DFT results

r2SCAN gives LaRuSn in Pnma a mean atoms-in-molecules (AIM) charge on La of 1.31 e, a mean atoms-in-molecules (AIM) charge on Ru of -1.04 e and a mean atoms-in-molecules (AIM) charge on Sn of -0.27 e.
r2SCAN predicts that Pd5Au6In in Cmmm has a mean atoms-in-molecules (AIM) charge on Pd of 0.01 e, a mean atoms-in-molecules (AIM) charge on Au of -0.18 e and a mean atoms-in-molecules (AIM) charge on In of 0.99 e.
r2SCAN+rVV10 predicts that Se4Sn2Sr in Pnma has a mean atoms-in-molecules (AIM) charge on Sr of 1.54 e, a mean atoms-in-molecules (AIM) charge on Sn of 1.15 e and a mean atoms-in-molecules (AIM) charge on Se of -0.96 e.
r2SCAN+rVV10 predicts that MnCl3F4 in P-1 has a mean atoms-in-molecules (AIM) charge on Mn of 2.17 e, a mean atoms-in-molecules (AIM) charge on Cl of 0.09 e and a mean atoms-in-molecules (AIM) charge on F of -0.61 e.
r2SCAN+U predicts that CoK2O6Pt2 in C2/m has a mean atoms-in-molecules (AIM) charge on K of 0.86 e, a mean atoms-in-molecules (AIM) charge on Co of 1.37 e, a mean atoms-in-molecules (AIM) charge on Pt of 1.53 e and a mean atoms-in-molecules (AIM) charge on O of -1.02 e.
r2SCAN+rVV10 gives Sr2HgBiP in P21/m a mean atoms-in-molecules (AIM) charge on Sr of 1.44 e, a mean atoms-in-molecules (AIM) charge on Hg of -0.40 e, a mean atoms-in-molecules (AIM) charge on Bi of -0.98 e and a mean atoms-in-molecules (AIM) charge on P of -1.50 e.
r2SCAN+rVV10 gives F2O6P2Th in P-3m1 a mean atoms-in-molecules (AIM) charge on Th of 3.00 e, a mean atoms-in-molecules (AIM) charge on P of 3.92 e, a mean atoms-in-molecules (AIM) charge on O of -1.52 e and a mean atoms-in-molecules (AIM) charge on F of -0.84 e.
r2SCAN gives Fe5Co2 in C2/m a mean atoms-in-molecules (AIM) charge on Fe of 0.05 e and a mean atoms-in-molecules (AIM) charge on Co of -0.14 e.
r2SCAN+rVV10 gives BrCl4La4N in C2/m a mean atoms-in-molecules (AIM) charge on La of 1.46 e, a mean atoms-in-molecules (AIM) charge on N of -1.91 e, a mean atoms-in-molecules (AIM) charge on Br of -0.78 e and a mean atoms-in-molecules (AIM) charge on Cl of -0.79 e.
r2SCAN+rVV10 predicts that ordered Cs1.5RbNa0.5As in P3m1 has a mean atoms-in-molecules (AIM) charge on Cs of 0.60 e, a mean atoms-in-molecules (AIM) charge on Rb of 0.67 e, a mean atoms-in-molecules (AIM) charge on Na of 0.74 e and a mean atoms-in-molecules (AIM) charge on As of -1.94 e.
r2SCAN+U predicts that Ba2FeO5Sc in P21/m has a mean atoms-in-molecules (AIM) charge on Ba of 1.55 e, a mean atoms-in-molecules (AIM) charge on Fe of 1.70 e, a mean atoms-in-molecules (AIM) charge on Sc of 2.08 e and a mean atoms-in-molecules (AIM) charge on O of -1.38 e.
r2SCAN+rVV10 predicts that NbP4Rb6 in P63mc has a mean atoms-in-molecules (AIM) charge on Rb of 0.74 e, a mean atoms-in-molecules (AIM) charge on Nb of 1.46 e and a mean atoms-in-molecules (AIM) charge on P of -1.48 e.
r2SCAN predicts that Ge2InPt2 in C2/m has a mean atoms-in-molecules (AIM) charge on Pt of -0.79 e, a mean atoms-in-molecules (AIM) charge on In of 0.81 e and a mean atoms-in-molecules (AIM) charge on Ge of 0.39 e.
r2SCAN+rVV10 gives AgAs15 in P-1 a mean atoms-in-molecules (AIM) charge on Ag of 0.17 e and a mean atoms-in-molecules (AIM) charge on As of -0.01 e.
r2SCAN gives Sc4GaTe3 in P2/c a mean atoms-in-molecules (AIM) charge on Sc of 1.54 e, a mean atoms-in-molecules (AIM) charge on Ga of -2.02 e and a mean atoms-in-molecules (AIM) charge on Te of -1.38 e.
r2SCAN predicts that GaIn6Mg5 in Immm has a mean atoms-in-molecules (AIM) charge on Mg of 1.44 e, a mean atoms-in-molecules (AIM) charge on In of -1.10 e and a mean atoms-in-molecules (AIM) charge on Ga of -0.60 e.
r2SCAN+rVV10 predicts that C6H12N2O2S in P-1 has a mean atoms-in-molecules (AIM) charge on C of 0.43 e, a mean atoms-in-molecules (AIM) charge on H of 0.21 e, a mean atoms-in-molecules (AIM) charge on O of -1.17 e, a mean atoms-in-molecules (AIM) charge on N of -1.28 e and a mean atoms-in-molecules (AIM) charge on S of -0.15 e.
r2SCAN predicts that Ta2Ti2Zn in Fmmm has a mean atoms-in-molecules (AIM) charge on Ti of 0.86 e, a mean atoms-in-molecules (AIM) charge on Ta of -0.41 e and a mean atoms-in-molecules (AIM) charge on Zn of -0.90 e.
r2SCAN+rVV10 predicts that C20H11N3 in P-1 has a mean atoms-in-molecules (AIM) charge on C of 0.14 e, a mean atoms-in-molecules (AIM) charge on H of 0.10 e and a mean atoms-in-molecules (AIM) charge on N of -1.30 e.
r2SCAN predicts that YNiRhGa2 in I-4m2 has a mean atoms-in-molecules (AIM) charge on Y of 1.76 e, a mean atoms-in-molecules (AIM) charge on Ni of -0.40 e, a mean atoms-in-molecules (AIM) charge on Rh of -0.96 e and a mean atoms-in-molecules (AIM) charge on Ga of -0.20 e.
r2SCAN+U predicts that Fe8GaO16Zn3 in Pm has a mean atoms-in-molecules (AIM) charge on Zn of 1.35 e, a mean atoms-in-molecules (AIM) charge on Fe of 1.86 e, a mean atoms-in-molecules (AIM) charge on Ga of 1.93 e and a mean atoms-in-molecules (AIM) charge on O of -1.30 e.
r2SCAN predicts that FeNi2Pt9 in P4/mmm has a mean atoms-in-molecules (AIM) charge on Fe of 1.06 e, a mean atoms-in-molecules (AIM) charge on Ni of 0.54 e and a mean atoms-in-molecules (AIM) charge on Pt of -0.24 e.
r2SCAN+rVV10 gives GeLa4PSe2 in P2/m a mean atoms-in-molecules (AIM) charge on La of 1.62 e, a mean atoms-in-molecules (AIM) charge on Ge of -1.86 e, a mean atoms-in-molecules (AIM) charge on P of -1.82 e and a mean atoms-in-molecules (AIM) charge on Se of -1.40 e.
r2SCAN predicts that Ge3N2Y7 in Cmmm has a mean atoms-in-molecules (AIM) charge on Y of 1.52 e, a mean atoms-in-molecules (AIM) charge on Ge of -2.17 e and a mean atoms-in-molecules (AIM) charge on N of -2.06 e.